First-principles data

formula & space group & case & theory & result \\
\hline
ordered Ga0.5Al0.5As & P3m1 & - & PET-OMat-S (machine-learned potential) & C44 33.33 GPa; polycrystalline Poisson's ratio ν (Hill average) 0.242; empirically estimated Vickers hardness 5.947 GPa; longitudinal sound speed in the polycrystalline material 5.171 km/s; polycrystalline transverse sound velocity 3.018 km/s; Debye temperature Θ_D from the average sound velocity 347.1 K \\
NbZn3 & Pm-3m & keeping the VZn3 lattice & PBEsol & C44 134.6 GPa; polycrystalline Poisson's ratio ν (Hill average) 0.282; longitudinal sound speed in the polycrystalline material 6.237 km/s; polycrystalline transverse sound velocity 3.438 km/s; Debye temperature Θ_D from the average sound velocity 480.9 K \\
Sc2O2Se & I4/mmm & - & SevenNet-0 (machine-learned potential) & C44 1.37 GPa \\
In3PAs2 & I-4m2 & - & MACE-MPA-0 (machine-learned potential) & C44 33.07 GPa; polycrystalline Poisson's ratio ν (Hill average) 0.324; empirically estimated Vickers hardness 3.488 GPa; longitudinal sound speed in the polycrystalline material 4.182 km/s; polycrystalline transverse sound velocity 2.133 km/s; Debye temperature Θ_D from the average sound velocity 232.6 K \\